First-principles data

Q: What does SevenNet-l3i5 (machine-learned potential) give for AlGa2N2P in Imm2?
A: The lowest optical phonon at the zone centre (negative if imaginary) is 133.0 cm⁻¹.

Task: estimate the DFT (PBEsol) result for LaCoGeN in P4/nmm.
Answer: density of states within about 0.2 eV of the Fermi level 0.510 states/eV per atom

Q: What does SCAN+rVV10 give for Ta5CrMn6 in Immm?
A: The density of states within about 0.4 eV of the Fermi level is 0.545 states/eV per atom.

Q: What does MN15-L give for 1T-ZrTe2 in P-3m1?
A: The density of states within about 0.2 eV of the Fermi level is 0.256 states/eV per atom and the mean Fermi velocity is 4.143 10⁵ m/s.

Q: What does MS0 give for Pt5Zn3 in Cmmm?
A: The calculated band gap is 0.0 eV.

Q: What does r2SCAN meta-GGA give for TaAs in P63/mmc?
A: The density is 9.862 g/cm³, the mean distance to the nearest neighbour is 2.538 Å, the lattice constant a is 4.396 Å, the lattice constant c is 5.149 Å and the mean distance from the As site to its 5 nearest neighbours is 2.553 Å.

Task: estimate the EV93 result for Hg3Zn2Te5 in Cm.
Answer: hole mass (harmonic mean over directions) 0.085 m_e

Task: estimate the r2SCAN meta-GGA result for BaLa2Co in R-3m.
Answer: energy of formation 0.1 eV/atom

Q: What does r2SCAN meta-GGA give for CuAgC4N6 in Amm2 (+2% biaxial strain in the (001) plane, other dimensions held) (remark: doubtful)?
A: The hole mass (harmonic mean over directions) is 4.671 m_e.

Q: What does vdW-DF-cx give for Sr2MgNbO6 in C2/m?
A: The density of states within about 0.2 eV of the Fermi level is 0.624 states/eV per atom.

Task: estimate the rSCAN result for AgSn in Cmcm.
Answer: density of states within about 0.2 eV of the Fermi level 0.356 states/eV per atom and mean Fermi velocity 10.70 10⁵ m/s

Q: What does LAK give for gamma-lead tetragermanate (uniaxial strain ∥ [100]: +1.2%) (remark: doubtful)?
A: The mean electron mass is 1.93 m_e.

Q: What does r2SCAN+D4+SOC give for SbAsTe3 in C2/m?
A: The calculated band gap is 0.0 eV.

Q: What does r2SCAN meta-GGA give for BaTa4S6 in P4/mmm?
A: The density is 7.989 g/cm³, the mean distance to the nearest neighbour is 2.536 Å, the lattice constant a is 4.825 Å, the lattice constant c is 9.408 Å and the mean distance from the S site to its first shell of neighbours is 2.469 Å.

Task: estimate the r2SCAN meta-GGA result for CaAg2GeS4 in I-42m (uniaxial strain ∥ [001]: -0.5%).
Answer: calculated smallest direct gap 0.955 eV

Task: estimate the DFT (PBEsol) result for ordered HfIrCoIn0.5Al0.5 in P-4m2.
Answer: volume 15 Å³/atom